Calculations on a (11-20) slab of CaZnOS (space group P63mc) (3.7 Å slab) with r2SCAN+D3(BJ)-ATM (remark: doubtful: it includes the strain energy of another functional's geometry) yield a surface energy σ of 0.83 J m⁻².
With HSE06 hybrid DFT, we obtain for a (010) slab of MoSi3C4 (space group Cm) (6.1 Å slab) (remark: doubtful: it includes the strain energy of another functional's geometry) a surface energy σ of 2.18 J m⁻².
With r2SCAN meta-GGA, we obtain for the (110) surface of V3W3N4 (space group P4mm) (6.1 Å film) a surface energy σ of 1.94 J m⁻².
With EAM (force field), we obtain for a (10-10) slab of intermetallic TiCu2 (space group P63/mmc) (8.3 Å slab) a surface energy σ of 1.64 J m⁻².
With DFT (PBEsol), we obtain for a (11-20) slab of Ca2Au2AsSb (space group P3m1) (4.5 Å slab) a surface energy σ of 0.79 J m⁻².
Calculations on the (010) surface of Ag2MnCr2S6 (space group C2/m) (10.2 Å film) with HISS (remark: doubtful: it includes the strain energy of another functional's geometry) yield a surface energy σ of 0.69 J m⁻².
Calculations on the (100) surface of MgPb2Sn2Se5 (space group Imm2) (8.3 Å film) with HSEsol (remark: doubtful: it includes the strain energy of another functional's geometry) yield a surface energy σ of 0.36 J m⁻².
With r2SCAN meta-GGA, we obtain for a (100) slab of intermetallic BaPd2Al5 (space group Immm) (10.4 Å slab) a surface energy σ of 1.17 J m⁻².
Calculations on a (10-10) slab of intermetallic La2CrAl3 (space group P63/mmc) (14.8 Å slab) with r2SCAN meta-GGA yield a surface energy σ of 1.02 J m⁻².
Calculations on a (101) slab of intermetallic Rh2Pt (space group I4/mmm) (10.5 Å slab) with r2SCAN meta-GGA yield a surface energy σ of 2.32 J m⁻².
With MACE-MPA-0 (machine-learned potential), we obtain for a (010) slab of mercury zinc telluride (HgZn2Te3) (space group Imm2) (6.6 Å slab) a surface energy σ of 0.21 J m⁻².
With HSE06 hybrid DFT, we obtain for a (101) slab of intermetallic Mg2TiAu3 (space group P4/mmm) (12.1 Å slab) (remark: doubtful: it includes the strain energy of another functional's geometry) a surface energy σ of 1.27 J m⁻².
Calculations on a (100) slab of zirconium titanium silicide (ZrTiSi4) (space group Pmma) (7.2 Å slab) with HSE06 hybrid DFT (remark: doubtful: it includes the strain energy of another functional's geometry) yield a surface energy σ of 1.68 J m⁻².
Calculations on a (001) slab of zirconium niobium carbide (Zr2Nb2C3) (space group C2/m) (16.0 Å slab) with DFT-LDA (remark: doubtful: it includes the strain energy of another functional's geometry) yield a surface energy σ of 2.67 J m⁻².
Calculations on a (110) slab of hafnium zirconium silicide (HfZrSi2) (space group P4/mmm) (13.3 Å slab) with DFT (PBEsol) yield a surface energy σ of 1.22 J m⁻².
With DFT-LDA, we obtain for a (010) slab of intermetallic SrPd2Al (space group Pmmn) (6.9 Å slab) a surface energy σ of 1.41 J m⁻².